compound; symmetry; case; method; remark; γ_surf [J m⁻²]
Bi2CaMg2 (11-20) surface; P-3m1; 9.5 Å film; PBE; doubtful: it includes the strain energy of another functional's geometry; 0.5